Formula  Space group  System  Method  ¹¹⁵In nuclear quadrupole coupling constant [MHz]  Voronoi spin population of the atom [electrons]
bixbyite In2O3  Ia-3  Ni on In's site, charge 0, spin 1/2, on the In site with 6 O at a mean 2.18 Å, about Ci symmetry, nucleus: In with 6 O at 2.13 to 2.24 Å, 3.27 Å from the atom with the most spin, mean of 2 alike  PBEsol on HSE06 geometries  133  0.000
Ga1 In1 O4 Zn1  P2/m, no. 10  vacancy–hafnium defect pair (V_In–Hf_In), Ga and Zn ordered in rows, charge -1, spin 1/2, on the In site with 6 O at a mean 2.19 Å and the In site with 6 O at a mean 2.19 Å, about C1 symmetry, nucleus: In with 6 O at 2.09 to 2.27 Å, 2.23 Å from the atom with the most spin  r2SCAN on HSE06 geometries  143  -0.006